Computed values

Task: estimate the DFT-r2SCAN result for PtCo2W (space group I-4m2, #119) (AFM, alternating (100) planes).
Answer: electronic density of states near the Fermi level (within about 0.4 eV) 0.777 states/eV per atom and largest local magnetic moment (spin contribution) 1.464 μ_B